formula & system & functional & remark & result \\
\hline
decomposition of surface-bound C$_{2}$H$_{4}$ to surface-bound CH$_{2}$CH and H on Rh(111) with 4.0 coadsorbed C atoms per nm² & periodic surface cell of 1.01 square nanometres & optB88-vdW//rev-vdW-DF2 & the same calculation in rev-vdW-DF2 missed its lab check on clean surfaces' barriers; any barrier to entering the layer is left out & energy of the transition state relative to the gas-phase reactant -0.40 eV \\
the reaction MoH2Cp2* → MoH2(cyclo[CCHCHCHCH])(Cp)* + H* on Mo(110) precovered with 6.8 O per nm² & 1.75 nm² cell & rev-vdW-DF2 & this method missed its lab check on clean surfaces' barriers & energy of the transition state relative to the gas-phase reactant -2.69 eV; energy of the transition state less that on the clean surface, both relative to the gas 0.98 eV \\
dissociation of SiHI$_{3}$* into SiHI$_{2}$* and I* on Si-terminated hexagonal MoSi$_{2}$(10$\bar{1}$1) & - & RPBE//rev-vdW-DF2 & the saddle is mainly another motion than the bond's breaking; further bonds break past the saddle & energy of the transition state relative to the gas-phase reactant 0.70 eV \\
reaction Ru(PhEt)(chd)* → Ru(cyclo[C(CHCH3)CHCHCHCHCH])(chd)* + H* on Ru(0001) precovered with 10.1 H per nm² & 1.59 nm² cell, PhEt: ethylbenzene, chd: 1,3-cyclohexadiene & r²SCAN+rVV10//rev-vdW-DF2 & the same calculation in rev-vdW-DF2 missed its lab check on clean surfaces' barriers; the search may have missed a lower arrangement of the layer; any barrier to entering the layer is left out & energy of the transition state relative to the gas-phase reactant -1.69 eV \\
the reaction Cu(acac)2* → Cu(CH3C(O)CHC(CH2)O)(acac)* + H* on Al-terminated θ-CuAl2(001) precovered with 1.6 acac per nm² & 1.83 nm² cell, acac: acetylacetonate & optB88-vdW//rev-vdW-DF2 & the same calculation in rev-vdW-DF2 missed its lab check on clean surfaces' barriers; the surface itself rearranges; the layer rearranges into a higher form than its reference, and a lower one may exist & energy of the transition state relative to the gas-phase reactant -3.48 eV; energy of the transition state less that on the clean surface, both relative to the gas 0.31 eV \\
Ir(211): cyclo[CH$_{2}$CH$_{2}$CH$_{2}$CH$_{2}$CH$_{2}$CH$_{2}$CH$_{2}$CH$_{2}$]* → cyclo[CH$_{2}$CH$_{2}$CH$_{2}$CH$_{2}$CH$_{2}$CH$_{2}$CH$_{2}$CH]* + H* & - & RPBE//rev-vdW-DF2 & - & energy of the transition state relative to the gas-phase reactant 0.70 eV \\